First-principles data

r2SCAN+rVV10 gives the band of the bend of CH bonded to two C and Hf (mixed with the rock of CH3 bonded to N; the 2nd highest in wavenumber of 5 such; 2 modes per cell) at the reacting site before the step O-Hf(C5H5)(NMe2)2* → O-HfH(C5H5)(NMe2)* + MeN=CH2 (earlier: HfCp(NMe2)3 binds at O-H and loses NMe2 as HNMe2) on low-cristobalite SiO2(101) (single-silanol coverage: 4.9 nm⁻²) (lateral cell size 1.6 nm²) a share of the named motion in the band of 54 %.
r2SCAN+rVV10 gives the band of the bend of CH bonded to two C (mixed with the C-C stretch of CH bonded to two C; the highest in wavenumber of 7 such; one mode per cell) at the reacting site after the step O-H* + Hf(MeCp)2Me(OMe) → O-Hf(MeCp)2(OMe)* + CH4 on hydroxylated alpha-Al2O3 (0001) carrying 15.3 × 10¹⁴ bridging OH/cm² (lateral cell size 1.4 nm²) (remark: the product may have lower forms) a share of the named motion in the band of 45 %.
r2SCAN+rVV10 gives the band of the bend of SiH bonded to two Ge (mixed with the bend of H bonded to two Si; the lower in wavenumber of 2 such; one mode per cell) at the reacting site after the step H* + H* → H2(g) (with both atoms from the first of two neighbouring top atoms that aren't dimerised (SiH-H and SiH-H); each site atom also has an outer H) on H-covered Ge(001)-2×1, with its top layer of Si (lateral cell size 2.6 nm²) (remark: the product may have lower forms) a share of the named motion in the band of 55 %.
r2SCAN+rVV10 predicts that the band of the rock of CH3 bonded to Si (mixed with the antisymmetric Si-C stretch of CH3 bonded to Si; the 2nd highest in wavenumber of 3 such; 2 modes per cell) at the reacting site after the step O-H* + SiMe3(NMe2) → O-SiMe3* + HNMe2 on hydroxylated m-HfO2(001) with 7.6 bridging OH/nm² (lateral cell size 1.1 nm²) (remark: the product may have lower forms) has a share of the named motion in the band of 62 %.
r2SCAN+rVV10 gives the band of the rock of SiH3 bonded to C (the higher in wavenumber of 2 such; 2 modes per cell) at the reacting site after the step SiH4(g) → SiH3* + H* (at the two atoms of one dimer (bare Si and bare C)) on clean Si(001)-(2×1) surface (lateral cell size 2.4 nm²) (remark: the structure has an imaginary mode, so may not be a minimum; the product may have lower forms) a share of the named motion in the band of 47 %.
r2SCAN+rVV10 predicts that the band of the wag of CH2 bonded to C and N (mixed with the umbrella of CH3 bonded to C; 2 modes per cell) at the reacting site after the step N-H* + Hf(NEtMe)4 → N-Hf(NEtMe)3* + HNEtMe on β-Si3N4(0001) with 6.0 NH2 and 6.0 NH per nm² (1.5 nm² cell) (remark: the product may have lower forms) has a share of the named motion in the band of 48 %.
r2SCAN+rVV10 predicts that the band of the in-plane vibration of H bonded to three Mo (mixed with the up-and-down vibration of H bonded to three Mo; the higher in wavenumber of 2 such; one mode per cell) at the reacting site before the step F* + H* → HF (earlier: HF dissociates at a bond to H) on pristine Mo(110) slab (lateral cell size 1.1 nm²) has a share of the named motion in the band of 73 %.
r2SCAN+rVV10 predicts that the band of the rock of CH3 bonded to Si (the highest in wavenumber of 3 such; 3 modes per cell) at the reacting site after the step O-H* + SiMe3(NMe2) → O-SiMe3* + HNMe2 on hydroxylated monoclinic ZrO2(-111), with 4.5 bridging OH per nm² (1.3 nm² cell) (remark: the product may have lower forms) has a share of the named motion in the band of 72 %.
r2SCAN+rVV10 predicts that the band of the twist of CH2 bonded to C and S (mixed with the rock of CH3 bonded to C; the higher in wavenumber of 2 such; one mode per cell) at the reacting site after the step EtSH → SEt* + H* (EtSH dissociates at a bond to H) on pristine Cu(111) slab (lateral cell size 0.9 nm²) (remark: the product may have lower forms) has a share of the named motion in the band of 45 %.
r2SCAN+rVV10 gives the band of the wag of NH2 bonded to Al and Hf (mixed with the twist of NH2 bonded to Al and Hf; one mode per cell) at the reacting site after the step N-H* + HfCl4 → N-HfCl3* + HCl on (NH2 + H)/AlN(10-10) at full coverage (one NH2 atop each surface Al, one H atop each surface N) (lateral cell size 0.9 nm²) (remark: noisy force constants; the product may have lower forms) a share of the named motion in the band of 51 %.